First-principles data

SrCa4Se5 in C2/m, at 300 K / r2SCAN+rVV10 / median heat-carrier MFP: 32 nm / thermal-conductivity-weighted median phonon group velocity: 2.4 km/s / thermal-conductivity-weighted median phonon lifetime: 14 ps
Ga2VO4 in Imma, at 600 K / r2SCAN+U / phonon frequency below which 50% of the heat is carried for a grain size of 100 nm: 102 1/cm / phonon frequency below which 90% of the heat is carried for a grain size of 100 nm: 254 1/cm
magnesium arsenide MgAs2 in I4122 / r²SCAN / maximum TSM electromechanical coupling k²: 0.0 % / maximum effective transverse piezoelectric coefficient e_31,f: 0.06 C/m² / maximum energy harvesting figure of merit: 0.03 GPa
CaSi2O5 in P-1 / r²SCAN / optical dielectric constant: 3.05 / ε_ion: 6.28 / refractive index (RI): 1.75 / n_max − n_min: 0.044 / sub-gap reflectivity R: 0.074 / electronic part of the polarisability (α_el): 8.00 Å³ per formula unit
BiSeCl in Pnma / r2SCAN+rVV10 / gravimetric heat capacity at constant volume (298 K): 0.224 J g⁻¹ K⁻¹
Ti8ON7 in Fm-3m / r²SCAN / superconducting energy gap: 1.3 meV / relative spread of SC gap values: 44 % / London penetration length: 55 nm / coherence length ξ: 45 nm / renormalized Sommerfeld coefficient γ_0(1 + λ_ep): 24 mJ/(K² mol of formula units) / density of states at the Fermi level for both spins: 0.38 per eV per atom
magnesium manganese nitride Mg3MnN4 in Pmn21 / r²SCAN / rms displacement of N along the a axis at 298 K: 0.078 Å / rms displacement of N along the b axis at 298 K: 0.077 Å / square root of the c-axis mean-square displacement (MSD) of N at 298 K: 0.083 Å
Mn2VSe6 in C2/m, at 600 K / r2SCAN+rVV10 / wavenumber below which vibrational modes carry 50% of the heat current: 41 1/cm / wavenumber below which vibrational modes carry 90% of the heat current: 91 1/cm
Cd2OSe in Pnma / r²SCAN (remark: without LO-TO splitting) / highest-frequency Γ mode without LO–TO splitting: 489 1/cm
barium scandium oxide Ba3Sc4O9 in R-3, hole transport / HSE06+SOC / largest ratio of power factor to scattering time at 300 K: 12 ×10¹⁰ W/(m K² s) / largest ratio of power factor to scattering time at 600 K: 28 ×10¹⁰ W/(m K² s) / largest ratio of power factor to scattering time at 900 K: 36 ×10¹⁰ W/(m K² s)
Gd3Y13O24 in P1 / r2SCAN and HSE06 / optical dielectric constant: 3.59 / ε_ion: 9.26 / refractive index (RI): 1.89 / n_max − n_min: 0.001 / sub-gap reflectivity R: 0.095 / electronic part of the polarisability (α_el): 66.7 Å³ per formula unit
barium copper scandium oxide Ba4Cu2Sc2O9 in Fmmm / r²SCAN (remark: without LO-TO splitting) / highest-frequency Γ mode without LO–TO splitting: 729 1/cm
FeTeS in Pmn21, temp. 600 K / r²SCAN / lattice thermal conductivity (k_L): 7.0 W/(m K) / isotopically pure κ_ph: 7.2 W/(m K) / polycrystalline lattice thermal conductivity (100 nm grain size): 4.9 W/(m K) / lattice thermal diffusivity α_L: 3.0 mm²/s / isochoric heat capacity Cv: 2.32 MJ/(m³ K) / anharmonic phonon linewidth as a percentage of phonon frequency (weighted by heat capacity): 0.95
SrCaSn2O6 in Pmc21, at 600 K / r²SCAN / κ_L along a in a single 100 nm grain: 2.3 W/(m K) / κ_L ∥ b (within one 100 nm grain): 2.3 W/(m K) / grain-interior phonon thermal conductivity parallel to c at 100 nm grain size: 2.4 W/(m K)
La5V3O7Se6 in Pmmn / r²SCAN / spontaneous magnetization: 0.12 T / Fermi-level spin polarization: 100 %
mercury tin sulfide HgSnS in P21/m / HSE06+SOC / intrinsic carrier concentration n_i at T = 300 K: 5.9e+19 cm⁻³ / intrinsic carrier concentration n_i at T = 600 K: 8.2e+19 cm⁻³ / intrinsic carrier concentration n_i at T = 900 K: 1.2e+20 cm⁻³
Y2Ti2O5Te2 in I4/mmm, temp. 300 K / r2SCAN+rVV10 / median phonon group velocity (heat-carrying modes, κ_max direction): 2.2 km/s / κ-weighted median phonon lifetime for transport along the most conductive direction: 10 ps
SiTe in Cmc21 / r2SCAN and r2SCAN+rVV10 / highest LO frequency of the IR-active modes: 510 1/cm
silver telluride (Ag2Te) in P212121, electron carriers / r2SCAN+SOC (remark: The undoped crystal's own electrons and holes change the coefficient by 10 μV/K or more up to 10¹⁹ per cm³ at 300 K, up to 10¹⁹ at 600 K and up to 10²⁰ at 900 K, and the second set's often at heavier doping and lower temperature too. Those values, of which some even have their sign reversed, hang on the overlap, and on giving electrons and holes the same relaxation time. r2SCAN can close a real gap. HSE06 gives these bands no gap) / largest ratio of power factor to scattering time at 300 K: 3.9 ×10¹⁰ W/(m K² s) / largest ratio of power factor to scattering time at 600 K: 18 ×10¹⁰ W/(m K² s) / largest ratio of power factor to scattering time at 900 K: 34 ×10¹⁰ W/(m K² s)
barium yttrium indium sulfide Ba2YInS5 in Cmc21, temp. 300 K / r2SCAN+rVV10 / wavenumber below which vibrational modes carry 50% of the heat current: 41 1/cm / wavenumber below which vibrational modes carry 90% of the heat current: 110 1/cm
Cu2VO3(AsO4) in Cm / r2SCAN and HSE06 (remark: signs depend on the cell's orientation) / e31: -1.23 C/m² / e32: -0.30 C/m² / e33: 0.22 C/m² / e35: 0.52 C/m²
silver gallium sulfide Ag9GaS6 in P1, electron carriers / HSE06+SOC / Seebeck coefficient at 600 K and a carrier concentration of 1e+18 cm⁻³: -347 μV K⁻¹ / Seebeck coefficient at 600 K and a carrier concentration of 1e+19 cm⁻³: -166 μV K⁻¹ / Seebeck coefficient at 600 K and a carrier concentration of 1e+20 cm⁻³: -53 μV K⁻¹
gallium zirconium iodide Ga2ZrI6 in R-3, temp. 300 K / r2SCAN+rVV10 / lattice thermal conductivity (k_L): 0.52 W/(m K) / isotopically pure κ_ph: 0.52 W/(m K) / polycrystalline lattice thermal conductivity (100 nm grain size): 0.45 W/(m K) / lattice thermal diffusivity α_L: 0.48 mm²/s / isochoric heat capacity Cv: 1.08 MJ/(m³ K) / anharmonic phonon linewidth as a percentage of phonon frequency (weighted by heat capacity): 4.3
Na3P3O6N3H3·H2O in C2, hole transport / r2SCAN+SOC (remark: The holes are so heavy that they may hop rather than move in bands, which the calculation assumes) / largest ratio of power factor to scattering time at 300 K: 2.3 ×10¹⁰ W/(m K² s) / largest ratio of power factor to scattering time at 600 K: 2.2 ×10¹⁰ W/(m K² s) / largest ratio of power factor to scattering time at 900 K: 2.4 ×10¹⁰ W/(m K² s)
double perovskite Ca2CrSbO6 / r2SCAN+U / mean on-site interatomic force constant (IFC) for Ca: 133 N/m / mean on-site interatomic force constant (IFC) for Cr: 330 N/m / mean on-site interatomic force constant (IFC) for Sb: 602 N/m / mean on-site interatomic force constant (IFC) for O: 209 N/m
Ag2HgGeS4 in Pc / r²SCAN (remark: signs depend on the cell's orientation) / r53: -3.38 pm/V / r31: -3.16 pm/V / r51: -2.98 pm/V / r33: -0.33 pm/V
potassium silver telluride KAgTe in P63/mmc / r2SCAN+rVV10 / phonon contribution to the Helmholtz free energy (T = 50 K): 16 meV per atom / phonon contribution to the Helmholtz free energy (T = 100 K): 8 meV per atom / phonon contribution to the Helmholtz free energy (T = 200 K): -24 meV per atom / phonon contribution to the Helmholtz free energy (T = 298 K): -67 meV per atom / phonon contribution to the Helmholtz free energy (T = 600 K): -245 meV per atom / phonon contribution to the Helmholtz free energy (T = 1000 K): -541 meV per atom
SrZnSbF in P4/nmm, temp. 300 K / r²SCAN (remark: These force constants put the top of the spectrum at 290 cm⁻¹, where frozen waves give 316, so the fit is doubtful) / median speed of heat-carrying phonons along the lowest-κ direction: 1.3 km/s / median τ_ph (heat carriers, lowest-κ direction): 6.9 ps
ditellurium pentoxide (Te2O5) in P21 / r²SCAN / phonon contribution to the Helmholtz free energy (T = 50 K): 71 meV per atom / phonon contribution to the Helmholtz free energy (T = 100 K): 70 meV per atom / phonon contribution to the Helmholtz free energy (T = 200 K): 61 meV per atom / phonon contribution to the Helmholtz free energy (T = 298 K): 45 meV per atom / phonon contribution to the Helmholtz free energy (T = 600 K): -39 meV per atom / phonon contribution to the Helmholtz free energy (T = 1000 K): -205 meV per atom
C14H14CdN4S2 in P21/c / r2SCAN+rVV10 / maximum phonon frequency: 3186 1/cm / average phonon frequency: 1073 1/cm / θ_D (from mean phonon frequency): 2059 K / max. phononic bandgap width: 876 1/cm / E_ZPE: 199.6 meV per atom / gravimetric heat capacity at constant volume (298 K): 0.874 J g⁻¹ K⁻¹
barium zinc chromium oxide BaZnCr2O8 in R-3 / r²SCAN / gravimetric heat capacity at constant volume (298 K): 0.507 J g⁻¹ K⁻¹
La2SiO4(CN2) in P21/c / r²SCAN / rms displacement of La along the a axis at 298 K: 0.076 Å / rms displacement of La along the b axis at 298 K: 0.078 Å / square root of the c-axis mean-square displacement (MSD) of La at 298 K: 0.078 Å / rms displacement of Si along the a axis at 298 K: 0.070 Å / rms displacement of Si along the b axis at 298 K: 0.069 Å / square root of the c-axis mean-square displacement (MSD) of Si at 298 K: 0.073 Å